Calculated properties

dissociative electron capture by gaseous BCl2(NiPr2) to form the BCl2⁻ anion and neutral NiPr2
functional: ωB97M-V//ωB97X-D3(BJ)
remark: not checked against measurements
0 K thermochemical threshold energy: 3.87 eV

gas-phase dissociative electron attachment e⁻ + P(SiMe3)Cl2 → PCl2⁻ + SiMe3
functional: CCSD(T)//ωB97X-D3(BJ)
remark: not checked against measurements
0 K thermochemical threshold energy: 1.30 eV

the gas-phase dissociative ionization e⁻ + Te(NMe2) → Te + NMe2⁺ (rearranged) + 2 e⁻
functional: PBE0-D3(BJ)//ωB97X-D3(BJ)
remark: not checked against measurements
0 K thermochemical threshold energy: 7.77 eV

gas-phase dissociative ionization e⁻ + SePhCl → SeCl + Ph⁺ + 2 e⁻
functional: ωB97M-V//ωB97X-D3(BJ)
remark: not checked against measurements
0 K thermochemical threshold energy: 11.17 eV